At the r2SCAN meta-GGA level, CuIn4Mn3 (I4/mmm) (remark: not the ground state; doubtful) shows a formation energy of 0.02 eV atom⁻¹.
According to GGA-PBEsol, a neutral P vacancy (site 2 of 2) in Sc8P3S4 (C2/m) (30-atom cell, from the pure elements) has an E_f of 3.34 eV.
According to GGA-PBEsol, Au2CuSn4 (C2/m) (remark: without LO-TO splitting) has a highest optical phonon frequency at Γ of 198 cm⁻¹.
According to HSE06 hybrid DFT, neutral H at an interstitial site (H_i) in Ge3Sc5 (Fmmm) (32-atom simulation cell) has an electronic density of states near the Fermi level (within about 0.4 eV) of 0.699 states/eV per atom.
At the rVV10 level, the neutral S vacancy (Vac_S) (site 3 of 6) in MoS3SeV (P3m1) (36 atoms per supercell, pure elements as reference) shows an E_f of 1.71 eV.
At the DFT-LDA level, Ag substituting for Ir in NbIr (P4/mmm) (1 in 16) (remark: doubtful: it includes the strain energy of another functional's geometry) shows a substitution energy of 1.53 eV.
According to HSE06 hybrid DFT, a film, in (11-20) orientation, of AsBaPd (~9 Å thick, outermost Pd replaced by Ni) has an electronic density of states near the Fermi level (within about 0.2 eV) of 0.602 states/eV per atom.
According to r2SCAN meta-GGA, Ni substituting for Zn in Hf3ZnO (Cmcm) (1 in 6) has a substitution energy of -0.41 eV.
According to MACE-MPA-0 (machine-learned potential), substitutional P on the O site (P_O) (site 1 of 4) in B2CsO6Ta (Pmn21) (1 out of 24) has a substitution energy of 6.35 eV.
According to r2SCAN meta-GGA, the (11-20) surface plane of AuCl2K (P63/mmc) (7.4 Å thick film) has an average nearest-neighbor distance of 2.471 angstrom, a separation of the film's two opposite outermost atomic planes of 4.785 angstrom and a shortest interatomic distance of 2.268 angstrom.
According to PBEsol+D3(BJ), a film, in (001) orientation, of BiCuO3 (ca. 13 Å thick, in the ordered crystal's own setting) has an ionization potential of 5.26 eV.
According to r2SCAN meta-GGA, NiSe (P63/m) has an a-axis lattice constant of 8.824 angstrom, a c lattice constant of 3.768 angstrom, a crystal density of 5.397 g/cm3, an average nearest-neighbor distance of 2.270 angstrom and a shortest interatomic distance of 2.270 angstrom. Measurements on NiSe (phase not stated) find a density of 7.2 g/cm³ (300 K).
At the HSE06 hybrid DFT level, the neutral Br vacancy (V_Br) in Br6InSnY (P312) (27-atom simulation cell) shows a mean outward displacement of first-shell atoms from the defect site of -0.161 angstrom and a displacement d_max of the most displaced host atom of 0.658 angstrom.
According to HSE12, the (010) surface plane of Al5Co6Ti (Cmmm) (6.0 Å thick film) has a computed VBM–CBM gap of 0.00 eV.
At the PET-OMAD-S (machine-learned potential) level, Hf3Pt4Si4Ta (Pm) shows a volume per atom of 15.5 Å³/atom.
At the r2SCAN meta-GGA level, a neutral Zn vacancy (site 6 of 7) in HgZn7S7Te (Pm) (32-atom cell) shows a mean outward displacement of first-shell atoms from the defect site of -0.098 angstrom and a displacement d_max of the most displaced host atom of 0.391 angstrom.
According to WC, the (100) surface plane of Mg3Rh4W (I4/mmm) (4.3 Å thick film) (remark: doubtful: it includes the strain energy of another functional's geometry) has a surface energy per unit area of 1.87 J/m2.
According to HSE06 hybrid DFT, the (11-20) surface plane of Al2IrLa (R3m) (8.7 Å thick film) has a work function of 3.75 eV.
According to SCAN+rVV10, substitutional C on the N site (C_N) in NNbO2Sr (P4mm) (1 out of 8) has a total magnetization of the cell of 1 Bohr magnetons and a largest on-site spin moment of 0.390 Bohr magnetons.
At the r2SCAN meta-GGA level, neutral P on the Co site (P_Co) in dittmarite-type CoH2KO5P (40-atom simulation cell) shows a total magnetization of the cell of 8 Bohr magnetons and a largest on-site spin moment of 2.439 Bohr magnetons.
At the r2SCAN meta-GGA level, an atomically thin sheet of HfNbS2Te2 (P2/m) (2-layer-thick film) shows an electronic density of states near the Fermi level (within about 0.2 eV) of 0.547 states/eV per atom.
At the GGA-PBEsol level, the (010) surface plane of BaGaSb3Sn (P21/m) (9.0 Å thick film) shows an ionization potential of 3.99 eV.
According to GGA-PBEsol, the neutral P vacancy (V_P) (next to 6 Co and 3 Sc) in CoPSc (P31m) (27-atom simulation cell) has an electronic density of states near the Fermi level (within about 0.4 eV) of 0.646 states/eV per atom, an electron spin polarization in an energy window around E_F of 1.49 %, a total magnetization of the cell of 1.242 Bohr magnetons and a largest on-site spin moment of 0.385 Bohr magnetons.
According to vdW-DF2, the (10-10) surface plane of Ga2MgNi2Y (P-3m1) (7.2 Å thick film) has an electronic density of states near the Fermi level (within about 0.2 eV) of 0.581 states/eV per atom.